{"formula": "Pd3Ag13", "sg": "Amm2", "xc": "DFT-r2SCAN", "electrons per atom (filled shells, Pd 4d)": 9.6, "band centre from the Fermi level (filled shells, Pd 4d) [eV]": -2.10, "electrons per atom (filled shells, Ag 4d)": 9.9, "band centre from the Fermi level (filled shells, Ag 4d) [eV]": -4.62}
{"formula": "TiNb3O6", "sg": "R-3", "xc": "r²SCAN+U", "electrons per atom (filled shells, Ti 3d)": 1.9, "band centre from the valence band top (filled shells, Ti 3d) [eV]": -5.71, "electrons per atom (filled shells, Nb 4d)": 3.3, "band centre from the valence band top (filled shells, Nb 4d) [eV]": -3.06, "electrons per atom (filled shells, O 2p)": 4.9, "band centre from the valence band top (filled shells, O 2p) [eV]": -5.24}